DFT results

When Ru(CO)4* → Ru(CO)3* + CO* on NH-precovered Ru(0001) (7.9 NH/nm²) (lateral cell area: 1.02 nm²) is calculated with harmonic transition-state theory on RPBE//rev-vdW-DF2 (remark: the layer rearranges into a higher form than its reference, and a lower one may exist; may be too fast, as any rise to the separated fragments isn't counted), the common logarithm of the reaction probability per surface collision from the gas phase at 300 °C, layer blocking not included is -0.7.

When Al on Si's site next to F on O's site in α-quartz SiO2 (P3221) (in its lowest form at each charge) is calculated with HSE06 (remark: not checked against measurements), the (+/0) defect level above the top of the valence band is 0.11 eV, the pressure coefficient of ε(+1/0) − E_V is -2 meV/GPa and the pressure coefficient of E_C − ε(+1/0) is 107 meV/GPa.

When a single Cl_ad on bare, dimerized Si(100) (buckled, p(2×2)) is calculated with r²SCAN+rVV10, the shortest distance to an Si atom at the most stable adsorption site is 2.08 Å, the height above the topmost atom of the clean surface at the most stable adsorption site is 1.63 Å, the Bader charge at the preferred adsorption site is -0.78 e and the adatom local spin magnetic moment, magnitude, by Hirshfeld analysis at the energetically most favorable site is 0.00 Bohr magnetons.

We ran r²SCAN+rVV10//rev-vdW-DF2 on the reaction Mo((CH3)3CN)2Cl2* + Al* → Mo((CH3)3CN)2Cl* + AlCl* on Mo(110) precovered with 14.3 Al per nm² (lateral cell area: 1.75 nm²) (remark: the same calculation in rev-vdW-DF2 missed its lab check on clean surfaces' barriers; the clean surface was searched harder than the layer; the clean surface's cell may differ in width; the clean surface's value is doubtful) and found that its change in apparent activation energy relative to the clean surface, both measured from the gas phase is 3.57 eV.

We ran HSE06 on an As dangling bond (backed by two Ga and one In) with added OH near the interface of Al2O3 on In0.5Ga0.5As(110) (1.0 Å into the In0.5Ga0.5As from interface 2, the lower (110) face of In0.5Ga0.5As against Al2O3) (remark: one site in one model; the site was built around H, so may be tight; a lower structure may be missing; the passivant also bonds to other atoms; not checked against measurements) and found that its passivation reaction energy (negative if exothermic) exchanging atoms with O2 molecules and H2 molecules at a Fermi level at mid-gap of In0.5Ga0.5As is -1.71 eV and its H2O-based passivation reaction energy with 1/2 H2 by-product (negative if exothermic), Fermi energy at mid-gap of In0.5Ga0.5As is 0.91 eV.

We ran HSE06 on Cu on Si's site in 3C-SiC (F-43m) (3C polytype, charge -2, spin 1/2, about C1 symmetry, nucleus: C with 4 Si at 1.87 to 1.91 Å, 4.76 Å from the atom with the most spin, the lower in isotropic coupling's size of 2 such) and found that its smallest-magnitude principal value of the ¹³C hyperfine tensor is 7.45 MHz, its intermediate-magnitude principal value of the ¹³C hyperfine tensor is 7.48 MHz, its ¹³C hyperfine tensor eigenvalue with the largest absolute value is 12.2 MHz and its core spin-polarisation contribution to the ¹³C Fermi contact term is -1.47 MHz.

When an extra Ir atom in organosilicate glass (SiCOH) with one methyl group to three Si (charge -1, mean over cells' lowest sites) is calculated with r2SCAN (remark: this method missed its lab check; the glass is a bond-switching model), the nearest-neighbor distance of Ir is 1.57 Å.

When an ordered monolayer of the amine C12H27N (R-NH2 → RNH2*, R = dodecyl) on bare tetragonal SrTiO3(001), SrO-ended (packing density 4.95 molecules/nm², 3 per supercell) is calculated with optB88-vdW on rev-vdW-DF2 geometries (remark: this kind of calculation missed its lab check; such changes were mostly too negative), the vacuum level shift ΔE_vac on coating, excluding band bending is -0.42 eV.

When W_{i} in α-Al2O3 (R-3c, rhombohedral) (total magnetization (μB): 1 for q = +3, 2 for q = +2, metastable minimum for q = +3) is calculated with r2SCAN (remark: one charge is never the lowest (negative U); the same atoms are lower as another defect; such values missed their lab check), the E_rel (q = +3, from the q = +2 geometry) is 1.09 eV, the Huang–Rhys factor for lattice relaxation after the charge-state change +2 → +3, evaluated in charge state +3 is 12, the ħΩ (charge +3, +3/+2 configuration coordinate) is 81 meV, the E_rel (q = +2, from the q = +3 geometry) is 1.12 eV, the Huang–Rhys factor for lattice relaxation after the charge-state change +3 → +2, evaluated in charge state +2 is 12 and the ħΩ (charge +2, +3/+2 configuration coordinate) is 81 meV.

When adsorbed MoI4 reacting with adsorbed Si to give adsorbed MoI3 plus adsorbed SiI on the Si-terminated (112) surface of tetragonal MoSi2 precovered with 16.9 Si per nm² (lateral cell area: 1.24 nm²) is calculated with RPBE//rev-vdW-DF2 (remark: the layer has a lower arrangement that the search missed; the barrier may be too high, as the path starts above the reactants' lowest state; the surface itself rearranges; the layer rearranges into a lower form than its reference; the clean surface's value is doubtful), the change in apparent activation energy relative to the clean surface, both measured from the gas phase is 0.56 eV.

We ran r2SCAN on Si-site-doped SiGe (F-43m) with 3.7×10²⁰ Mn atoms per cm³ (1.56% of that sublattice) (periodically doped ordered alloy, neutral impurities, r2SCAN cell parameters from before doping) (remark: not checked against measurements) and found that its mean Δa/a_0 (free cell) is 0.050 %, its Δa/a per unit doping concentration is 1.37 Å³ and its theoretical ΔE_g from dopant-induced strain only is 0.002 eV.

When the reaction AlH2(Cp)* → AlH2* + (Cp)* on Al-terminated Ni2Al3(10-11) is calculated with optB88-vdW//rev-vdW-DF2 (remark: this method puts whole depositions too far uphill; an adsorbate's ring lies on the surface, and has nearly left its metal), the energy of reaction with all species adsorbed separately is -0.48 eV.

When the N_{O}-Ti_{Zr} associate in baddeleyite (ZrO2) (charge +4, at a 3-fold site of O, C1 symmetry, local vibrational mode: the highest of 2, mainly a stretch of O-N) is calculated with r2SCAN, the fraction of the mode's kinetic energy localized on the defect's N atom is 0.60, the mode kinetic energy fraction on O at 1.34 Å from the defect's N is 0.31 and the mode kinetic energy fraction on O at 1.39 Å from the defect's N is 0.08.

We ran one-shot HSE06 on r²SCAN+rVV10 orbitals and geometries on a free-standing 6-cation-layer (100) slab of body-centred tetragonal P42/mnm AlN (3 H2O adsorbed per side per 33 Å², (2×1) surface unit cell, indices of the 5.3 × 5.3 × 3.1 Å bulk cell) (remark: not checked against measurements) and found that its ΔE vs. bulk WZ (P63mc) + free H2O at 0 K is -208.0 meV per cation and its E_parent − E_wurtzite, wurtzite being P63mc is 66.6 meV per cation.

When the reaction CH2NH* → CH2* + NH* on Al/Cu-terminated η2-CuAl(001) (axes b < c < a) is calculated with rev-vdW-DF2 (remark: this method missed its lab check), the intrinsic activation energy of the surface step, from the adsorbed reactant is 1.68 eV and the apparent activation energy relative to the gas-phase reactant is -0.50 eV.

We ran LDA on the antipolar Pbca phase of ZrO2 with Er substituted on 6.25% of the cation sites and 1.56% of the O sites vacant for charge compensation (on a (111) polar-phase template at 0% epitaxial strain, in its own energetically favored orientation, one Zr30Er2O63 quasirandom configuration) (remark: not checked against measurements; 4f levels left out) and found that its theoretical band-gap energy (counting any defect levels) is 3.40 eV.

When a vacancy of Al in rhombohedral LaAlO3 (R-3c) (net spin 1 μB at charge 0 and 0 μB at charge -1) is calculated with HSE06 + one-dimensional multiphonon theory (remark: the same atoms are lower as another defect; one charge is never the lowest (negative U); from an extrapolated curve; near or past the s-wave limit, so it only shows fast capture; such values missed their lab check badly, and real capture can be far faster), the direct multiphonon hole capture cross-section at 300 K, charge state -1 is 6.2e-14 cm², the direct multiphonon hole capture cross-section at 150 K, charge state -1 is 1.4e-13 cm², the direct multiphonon hole capture cross-section at 450 K, charge state -1 is 3.8e-14 cm², the direct multiphonon rate coefficient for hole capture at T = 300 K into the defect with initial charge q = -1 is 4.5e-07 cm³/s and the thermal activation energy of σ_p near 300 K, hole capture by the defect in charge state -1 is -0.03 eV.

We ran r2SCAN on Sc_{Ta} in TaN (P-6m2, hexagonal) (element-rich limits at μ_i = μ_i(pure element) or where a vacancy formation energy reaches zero, other compounds neglected) (remark: not checked against measurements) and found that its solution energy of Sc under Ta-rich conditions, relative to bulk Sc is -0.07 eV and its solution energy of Sc under N-rich conditions, relative to bulk Sc is -2.72 eV.

We ran r2SCAN on a Ga atom (bonded to 4 O; 3.26 Å from the defect) at an O vacancy (charge 0; the missing O was bonded to 1 In and 2 Ga; nearest metals Ga at 1.8 Å, In at 1.8 Å, Ga at 2.8 Å, Ga at 3.3 Å and Zn at 3.3 Å) in amorphous In-Ga-Zn oxide (In:Ga:Zn = 1:3:2) (remark: such values missed their lab check; a learned potential made the glass) and found that its ⁷¹Ga C_Q is 21.6 MHz and its EFG tensor asymmetry is 0.45.

When the reaction Sn-O + HBr → Sn-Br + H-O of one molecule with one Sn-O bond in a-SnO2 (reaction product at one 1.93 Å bond chosen for a low-energy saddle point, where the attacked Sn had 5 O neighbours and the leaving O had 2 Sn, its other bond lying at 128° to this one) is calculated with r²SCAN+rVV10 (remark: a learned potential made the glass; the molecule falls apart with no barrier; the attacked bond doesn't fully break), the atoms-in-molecules (AIM) charge on the Sn undergoing attack is 2.46 e, the net atomic charge of the leaving O from Bader analysis is -1.30 e, the net atomic charge of the molecule's Br from Bader analysis is -0.50 e and the q_Bader(transferred H) is 0.64 e.

When an In atom (bonded to 5 O; 3.78 Å from the defect) at an O vacancy with one H 2.6 Å away (charge -1; as H on metal; the missing O was bonded to 1 In, 1 Ga and 1 Zn; the metals nearest to the vacant site are In at 1.5 Å, Ga at 1.6 Å, Ga at 2.6 Å, Ga at 3.5 Å and Ga at 3.6 Å) in amorphous InGaZnO4 is calculated with LAK on r²SCAN geometries (remark: such values missed their lab check, which had only other elements; a learned potential made the glass; the structure isn't a minimum in HSE06; metals trap two of the electrons, and in HSE06 such forms are almost never as stable as charge +1), the ¹¹⁵In NQCC (C_Q) is 245 MHz.

When As_{i} in GaP (q = -1, defect density 1×10²⁰ cm⁻³, without phonon-carrier scattering) is calculated with HSE06 (partly with r²SCAN force constants) + T-matrix and Boltzmann transport (remark: the same calculation in r2SCAN missed its lab check on dopants that give free carriers; the defect's scattering is probably a little low; from a small supercell, whose images affect the defect strongly), the lattice thermal conductivity κ_L at 300 K with the defect modeled as a massless force-constant perturbation is 26.8 W/mK.

When GaAlAs2 (P-4m2) doped with silicon to 6.8×10²⁰ cm⁻³ (6.25% of the gallium sites) (periodically doped ordered alloy, neutral impurities, r2SCAN cell parameters from before doping) is calculated with r2SCAN (remark: not checked against measurements), the Δ_SOC(E_F − E_C) for the undoped host with rigid bands at the same electron concentration n is -0.001 eV.

When an In atom (bonded to 6 O; 3.93 Å from the defect) at an O vacancy holding one H (charge -1; as H on metal; the missing O was bonded to 2 Ga and 1 Zn; nearest metals Ga at 1.5 Å, Ga at 1.5 Å, Zn at 2.1 Å, Zn at 3.5 Å and Zn at 3.6 Å) in non-crystalline In–Ga–Zn oxide with [In]:[Ga]:[Zn] = 1:4:1 is calculated with HSE06 on r²SCAN geometries (remark: such values missed their lab check, which had only other elements; a learned potential made the glass; metals trap two of the electrons, and in HSE06 such forms are almost never as stable as charge +1; the sign means little, as η is near 1), the ¹¹⁵In NQCC (C_Q) is -203 MHz.

We ran PBEsol on rescaled r²SCAN geometries (VASP) on interstitial B at the coherent twin boundary on (111) in Al (Fm-3m) (relative to its lowest site in the bulk) (remark: not checked against measurements) and found that its E_site at d = 1.2 Å from the fault center (next to 6 Al) is -0.235 eV.

We ran r²SCAN on HSE06 geometries on Tc_{Ti} in rutile TiO2 (P4_2/mnm, tetragonal) (charge -2, spin 3/2, about Cs symmetry, nucleus: Ti with 6 O at 1.87 to 2.02 Å, 3.56 Å from the atom with the most spin) (remark: this charge is never the stable one) and found that its Voronoi spin population of the atom is 0.150 electrons.

We ran rev-vdW-DF2 on the reaction Ni(CH3CH(CH2)CH3)Cl* → NiCl* + CH3CH(CH2)CH3* on Al-terminated NiAl(100) (remark: this method puts whole depositions too far uphill) and found that its energy of reaction with all species adsorbed separately is -0.21 eV.

When the gas-phase ion-pair formation e⁻ + Co(CF3)(CO)3 → Co(CF3)(CO)2⁻ + CO⁺ + e⁻ is calculated with PBE0-D3(BJ)//ωB97X-D3(BJ) (remark: not checked against measurements; the double hybrid and the other functionals disagree; a ground state's spin is unsure), the thermochemical threshold at 0 K is 13.10 eV.

When Mn_{Si} in RuSi (Pm-3m, cubic) (element-rich limits at μ_i = μ_i(pure element) or where a vacancy formation energy reaches zero, other compounds neglected) is calculated with r2SCAN (remark: not checked against measurements; may not be converged with the cell's size), the solution energy of Mn under Ru-rich conditions, relative to bulk Mn is -0.32 eV and the solution energy of Mn under Si-rich conditions, relative to bulk Mn is -0.05 eV.

When the Cl_{O}-Zn_{Ga} associate in monoclinic Ga2O3 (charge +1, spin 1/2, on the Ga site with 4 O at a mean 1.84 Å and the O site with 3 Ga at a mean 1.91 Å, about C1 symmetry, nucleus: O with 3 Ga at 1.88 to 2.08 Å, 2.34 Å from the atom with the most spin) is calculated with HSE06, the ¹⁷O hyperfine coupling (A_xx + A_yy + A_zz)/3 is -61.0 MHz, the electron–nuclear dipolar coupling constant T for ¹⁷O (A∥ = A_iso + 2T) is -53.0 MHz, the ¹⁷O nuclear quadrupole coupling e²Qq/h is -1.09 MHz, the asymmetry parameter of the electric-field-gradient (EFG) tensor is 0.50, the Voronoi spin population of the atom is 0.318 electrons and the l = 0 projected spin population in the atom's PAW sphere is 0.010 electrons.

When the N_{O}-Sc_{Hf} associate in polar orthorhombic HfO2 (Pca2_1, orthorhombic) (charge +3, spin 1/2, on the O site with 3 Hf at a mean 2.10 Å, about C1 symmetry, nucleus: O with 4 Hf at 2.12 to 2.28 Å, 2.51 Å from the atom with the most spin) is calculated with HSE06 (remark: the electron may be partly the host's own), the ¹⁷O hyperfine coupling (A_xx + A_yy + A_zz)/3 is -4.81 MHz, the electron–nuclear dipolar coupling constant T for ¹⁷O (A∥ = A_iso + 2T) is -3.27 MHz, the ¹⁷O nuclear quadrupole coupling e²Qq/h is -1.46 MHz, the asymmetry parameter of the electric-field-gradient (EFG) tensor is 0.16, the Voronoi spin population of the atom is 0.018 electrons and the l = 0 projected spin population in the atom's PAW sphere is 0.001 electrons.

We ran HSE06-D3(BJ) on r²SCAN+rVV10 geometries on SnSSe stacked AbC AcB on a SnSe2 layer, its Se side down and S side up (Se-Sn-S) (site order bottom to top, uppercase = anion, coherently strained layers) (remark: not checked against measurements) and found that its dipole potential step (upper vacuum relative to lower vacuum) is -307.7 mV.